Calculated properties

formula	symmetry	theory	magnetic moment [μB per atom]
orthorhombic RhGdSi	Pnma	optPBE-vdW	2.4